Simulation summary

crystal, symmetry, system, experiment, method, remark, result
tetragonal Au₂IrIn₃, "P4/mmm, no. 123", -, -, hybrid DFT (HSE06), -, V/N 18.8 Å³ per atom
beta-trisilicon tetranitride, "P6₃/m, no. 176", -, "refractive index = 2.05 (β, at 589 nm, least principal value, depends strongly on additives or impurities); Si3N4 (γ (spinel type), Fd-3m): exciton binding energy = 0.6 eV", HSE06+BSE, -, ground-state direct-exciton binding energy 0.429 eV; n_BSE(589 nm) 2.052
Cd2Zn3STe4, R3m, -, -, hybrid DFT (HSE06), -, V/N 29.5 Å³ per atom
rhombohedral InLiLaNaCl₆, "R3, no. 146", -, -, hybrid DFT (HSE06), doubtful: the cell and its end members may not have kept one structure, ΔE_mix vs. R3 NaLaIn₂Cl₆ and R3 NaLaLi₂Cl₆ 28.53 meV atom⁻¹
ε-bismuth trioxide, "Pccn, no. 56", -, Bi2O3 (P21/c): refractive index = 2.45 (at 589 nm), HLE16, -, average high-frequency dielectric constant 4.460; polarization-averaged long-wavelength refractive index 2.112
orthorhombic In₂YLaS₆, "Pmn2₁, no. 31", -, -, PET-OMat-S (machine-learned potential), -, V/N 23.2 Å³ per atom
Fe3Ge, Fm-3m, +1.2% uniaxial strain along [111], -, hybrid DFT (HSE06), -, computed energy gap 0.00 eV
tetragonal SnPd₂Au₂Sb, "I4mm, no. 107", -, -, SevenNet-l3i5 (machine-learned potential), -, frequency of the lowest Γ-point optical mode (negative values denote imaginary frequencies) 44.58 cm⁻¹